Simulation summary

Task: estimate the MS-PBEl result for a (010) slab of CuPdSr3 (roughly 8 angstroms thick, using the ordered phase's crystallographic axes).
Answer: work function 2.53 eV

Q: What does HSE06 give for the (100) surface of Al3CuRu2 (P4/nmm) (slab thickness = 4.2 Å)?
A: The work function is 4.49 eV.

Task: estimate the r2SCAN result for a (100) slab of CoO6PtSr2 (~8 Å thick, outermost O replaced by Se).
Answer: work function 5.73 eV

Task: estimate the r2SCAN result for the (110) surface of MgZrPtAg (F-43m) (9.3 Å film).
Answer: work function 3.96 eV

Q: What does HSE06 give for the (110) surface of TaRhCoZn (F-43m) (8.5 Å film) (remark: doubtful)?
A: The work function is 4.48 eV.

Task: estimate the SG4 result for the (010) surface of C4NZr5 (Immm) (slab thickness = 7.0 Å).
Answer: work function 3.30 eV

Task: estimate the v2-sregTM result for the (11-20) surface of Sc3Sb2S (P-3m1) (7.8 Å film).
Answer: work function 4.00 eV

Q: What does r2SCAN+rVV10 give for the (010) surface of GeNiV (P2_1/m) (slab thickness = 4.0 Å)?
A: The work function is 4.69 eV.

Task: estimate the HISS+SOC result for the (110) surface of NbTi2Zn3 (P4/mmm) (slab thickness = 6.0 Å).
Answer: work function 3.90 eV

Task: estimate the N12 result for the (11-20) surface of Y3Sb2Se (P-3m1) (6.4 Å film).
Answer: work function 3.27 eV

Task: estimate the r2SCAN+SOC result for the (010) surface of Ba2PdSr (Immm) (slab thickness = 6.1 Å).
Answer: work function 2.29 eV

Q: What does PBEsol give for the (311) surface of fluorite-type PtSn2 (Fm-3m) (5.8 Å film) (remark: doubtful)?
A: The work function is 4.49 eV.

Q: What does r2SCAN+D3(BJ) give for the (010) surface of Nb2O6Y (C2/m) (slab thickness = 3.8 Å)?
A: The work function is 3.62 eV.

Q: What does WC give for the (100) surface of BaPtNiAl5 (Imm2) (8.2 Å film)?
A: The work function is 3.47 eV.

Q: What does HSE06 give for the (10-10) surface of Ga3Pt2Sc3 (P-62m) (slab thickness = 18.3 Å)?
A: The work function is 3.65 eV.

Experimentally, Al (Fm-3m) has a work function of 4.25 eV (clean surface in vacuum).
Task: estimate the HSEsol result for the (10-11) surface of hexagonal close-packed Al (slab thickness = 6.5 Å).
Answer: work function 4.21 eV

Q: What does r2SCAN+SOC give for the (10-11) surface of Ag6Cu (R-3) (slab thickness = 14.2 Å)?
A: The work function is 4.13 eV.

Task: estimate the SCAN+rVV10 result for a (001) slab of BaIn2Rh (~8 Å thick, outermost In replaced by Ga).
Answer: work function 3.71 eV

Task: estimate the HSE06+D3(BJ) result for a 2D form of AsClTe (P6_3mc) (5L) (remark: doubtful).
Answer: work function 7.72 eV

Task: estimate the r2SCAN result for a (100) slab of SbSc5Se5 (~12 Å thick, indexed on the ordered crystal's axes, outermost Sc replaced by Al).
Answer: work function 5.39 eV

Task: estimate the LDA result for a 2D form of In2Se4Zn (P3m1) (2L) (remark: doubtful: the k-mesh, or the interpolation on it, may be too coarse).
Answer: work function 6.71 eV

Q: What does r2SCAN give for a (110) slab of AgAuScY (with a thickness of about 10 Å)?
A: The work function is 3.46 eV.

Q: What does r2SCAN+rVV10 give for the (11-20) surface of Al3CuNi (R3m) (slab thickness = 5.5 Å)?
A: The work function is 4.44 eV.

Task: estimate the vdW-DF-cx result for a 2D form of MoNbSe3Te (Pmn2_1) (layer number N = 1) (remark: doubtful).
Answer: work function 5.52 eV